Crystal	Space group	Case	Theory	Remark	Result	expt.
Ta-V-Al compound TaVAl	Imma, no. 74	neutral Ta-on-vanadium antisite defect (Ta_{V}), simulation box of 36 atoms	MS-B86bl	-	density of states within about 0.4 eV of the Fermi level 0.772 states/eV per atom	-
rock-salt zinc oxide	Fm-3m, no. 225	-	SevenNet-l3i5 (machine-learned potential)	-	shear modulus (Hill average) 60.03 GPa; Young's modulus (Hill average) 161.3 GPa; elastic constant C11 227.9 GPa; elastic constant C12 143.5 GPa; elastic constant C44 76.05 GPa; Poisson's ratio (Hill average) 0.343	ZnO (P63mc): Young's modulus 123.5 GPa (polycrystal, 298 K); ZnO (wurtzite, P63mc): shear modulus 45 GPa, Poisson's ratio 0.357 (single crystal, 293 K, Hill average from single-crystal constants, ultrasonic pulse)
NiHg4	Im-3m	neutral Hg-on-Ni antisite, 25-atom cell	DFT-LDA	-	density of states within about 0.4 eV of the Fermi level 0.302 states/eV per atom	-
BiMnSe3	P21/m	(010) surface, 7.3 Å film	DFT (PBEsol)	-	mean distance to the nearest neighbour 2.502 Å; distance between the film's outermost nuclei 6.556 Å; shortest distance between two atoms 2.326 Å	-
AgInBi	Immm	(100) surface, 8.3 Å film	HSE03	-	theoretical band gap 0.00 eV	-
lanthanum yttrium lutetium nitride LaY2Lu3N6	C2/m, no. 12	-	DFT (PBEsol)	-	elastic Debye temperature 496.0 K	-
Na3AgAl2B2S8	C2, no. 5	-	DFT (PBEsol)	-	volume 18.8 Å³ per atom	-
MnCu2Al Heusler alloy	Fm-3m	(110) surface, 4.1 Å film	r2SCAN+SOC	doubtful	work function 4.55 eV	-
hafnium zirconium selenide HfZrSe4	P2/m, no. 10	-	PBE0-1/3	doubtful: it includes the strain energy of another functional's geometry	energy of mixing from ZrSe2 and HfSe2 in the R-3m structure 0.600 meV/atom	-
Ce-Pd-In compound CePd2In	P6_3/mmc, no. 194	(10-10) facet, 4.0 Å thin film	r2SCAN meta-GGA	-	work function 3.30 eV	-
zirconium iridium antimonide ZrIrSb	P-42m, no. 111	-	vdW-DF3-opt2	-	density of states within about 0.4 eV of the Fermi level 0.361 states/eV per atom	-
Fe-Al compound Fe3Al2	Fdd2, no. 43	(010) facet, 9.2 Å thin film	r2SCAN meta-GGA	doubtful: it includes the strain energy of another functional's geometry	surface energy 2.07 J/m²	-